DFT results

Calculations on the gas-phase reaction Ni(Me-amd)2 → NiH(Me-amd) + CH3NC(CH3)NCH2 (Me-amd: N,N'-dimethylacetamidinate) with RPBE//PBE0-D3(BJ) (remark: not checked against measurements; a ground state's spin is unsure) yield a reaction enthalpy at 298 K of 245.0 kJ/mol.

Calculations on the gas-phase reaction SiH3F → SiHF + H2 with PBE0-D3(BJ) (remark: not checked against measurements) yield a reaction enthalpy at 298 K of 212.2 kJ/mol and a reaction entropy at 298 K and 1 bar of 131 J/(mol K).

With PBE0-D3(BJ), we obtain for the gas-phase reaction AlMe3 + H2S → AlMe2(SH) + CH4 (remark: not checked against measurements) a reaction enthalpy at 298 K of -123.6 kJ/mol and a reaction entropy at 298 K and 1 bar of -11 J/(mol K).

With RPBE//PBE0-D3(BJ), we obtain for the gas-phase reaction CH3NHCH2CH2N(CH3)CH3 → CH3NHCHCH2 + HN(CH3)2 (remark: not checked against measurements) a reaction enthalpy at 298 K of 4.3 kJ/mol.

With CCSD(T)//PBE0-D3(BJ), we obtain for the gas-phase reaction cyclo[C(CH3)CH2CH2CHCHCH] → cyclo[C(CH3)CH2CHCHCHCH] + H a reaction enthalpy at 298 K of 316.9 kJ/mol.

Calculations on the gas-phase reaction CuF → Cu + F with ωB97M-V//PBE0-D3(BJ) yield a reaction enthalpy at 298 K of 414.4 kJ/mol.

With ωB97M(2)//PBE0-D3(BJ), we obtain for the gas-phase reaction Al(C2H5)2I → Al(C2H5)I + C2H5 (remark: not checked against measurements) a reaction enthalpy at 298 K of 322.5 kJ/mol.

Calculations on the gas-phase reaction SiH3(NMe2) + H2O → SiH3(OH) + HNMe2 with ωB97M-V//PBE0-D3(BJ) (remark: not checked against measurements) yield a reaction enthalpy at 298 K of -34.4 kJ/mol, a Gibbs energy of reaction at 298 K and 1 bar of -39 kJ/mol, a Gibbs energy of reaction at 500 K and 1 bar of -41 kJ/mol and a Gibbs energy of reaction at 700 K and 1 bar of -44 kJ/mol.

Calculations on the gas-phase protolysis Ir(acac)(CO)2 + HN(CH3)2 → Ir(N(CH3)2)(CO)2 + Hacac (Hacac: acetylacetone (enol), acac: acetylacetonate) with r²SCAN-D4//ωB97X-D3(BJ) (remark: the same calculation in ωB97M-V missed its lab check on transition metals' reaction enthalpies) yield a reaction enthalpy at 298 K of 111.7 kJ/mol.

Calculations on the gas-phase reaction SnH3(SiH3) → SnH2 + SiH4 with PBE0-D3(BJ) (remark: not checked against measurements) yield a reaction enthalpy at 298 K of 111.8 kJ/mol and a reaction entropy at 298 K and 1 bar of 129 J/(mol K).

Calculations on the gas-phase ligand-exchange reaction SiF4 + Al(C2H5)3 → SiF3CH2CH3 + Al(C2H5)2F with ωB97M-V//ωB97X-D3(BJ) (remark: not checked against measurements) yield a reaction enthalpy at 298 K of -76.9 kJ/mol, a Gibbs energy of reaction at 100 °C and 1 bar of -87.3 kJ/mol, a Gibbs energy of reaction at 200 °C and 1 bar of -90.3 kJ/mol, a Gibbs energy of reaction at 300 °C and 1 bar of -93.3 kJ/mol and a Gibbs energy of reaction at 400 °C and 1 bar of -96.3 kJ/mol.

Calculations on the gas-phase reaction TaH3Cp2 → TaHCp2 + H2 with RPBE//PBE0-D3(BJ) (remark: not checked against measurements) yield a reaction enthalpy at 298 K of 99.1 kJ/mol.